Simulation summary

| Formula | Space group | Functional | Result |
|---|---|---|---|
| Sr2ScWO6 | P-1, triclinic | r2SCAN+U | size of the Sc NMR quadrupolar coupling CQ 9.23 MHz; highest pure quadrupole resonance frequency of scandium 1.94 MHz; principal EFG component Vzz at the W site 8.81 ×10²¹ V/m²; η of the EFG at W 0.37 |
| La2GeO4Se | Pbcm, orthorhombic | HSE06 | theoretical energy gap 3.38 eV |
| Ba2MgGa2 | C2/m, monoclinic | r2SCAN | PDOS(EF) of barium 5d orbitals per eV per atom of Ba 0.75; PDOS(EF) of gallium 4s orbitals per eV per atom of Ga 0.024; PDOS(EF) of gallium 4p orbitals per eV per atom of Ga 0.74 |
| rhombohedral Gd2Fe17 | R-3m | r2SCAN | fractional change in magnetic moment per fractional change in volume 0.42; B 138 GPa |
| BaAg2SiSe2S2 | Fmm2, orthorhombic | r2SCAN+rVV10 | average Bader volume of Ag 22.2 Å3; average Bader volume of Ba 26.4 Å3; average Bader volume of Si 6.7 Å3; average Bader volume of Se 30.1 Å3; average Bader volume of S 27.7 Å3 |
| Hf3Zr3AlBi2 | P-62m | r2SCAN | occupation n_5d per Hf atom 3.1; mean energy of the filled hafnium 5d states measured from the Fermi level -1.67 eV; occupation n_4d per Zr atom 3.1; mean energy of the filled zirconium 4d states measured from the Fermi level -1.62 eV; occupation n_3p per Al atom 2.4; mean energy of the filled aluminum 3p states measured from the Fermi level -2.30 eV |
| Mg2Rh2Zn | P4/mbm | r2SCAN | cell volume per atom 16.0 Å^3/atom |
| Zn2TeO5 | C2/c | r2SCAN | first-order pressure coefficient of the electronic gap 38.7 meV/GPa; theoretical change in band gap per unit volumetric strain -5.79 eV; theoretical volume deformation potential of the minimum direct band gap -5.77 eV; B 150 GPa |
| pyrite-type SiP2 | Pa-3, cubic | r2SCAN | mean net atomic charge of Si from Bader analysis 1.84 e; mean net atomic charge of P from Bader analysis -0.92 e |
| Cs2Rb2TeSe | P4mm, tetragonal | r2SCAN+rVV10 | cell volume per atom 49.6 Å^3/atom |
| Zr3NiBi | P21/m, monoclinic | r2SCAN | imaginary part of the dielectric constant due to interband transitions at 3 eV 15; imaginary part of the dielectric constant due to interband transitions at 5 eV 9.5 |
| Fr2Hg2F7 | C2/m, monoclinic | r2SCAN | imaginary part of the dielectric constant due to interband transitions at 3 eV 0.51; imaginary part of the dielectric constant due to interband transitions at 5 eV 0.65 |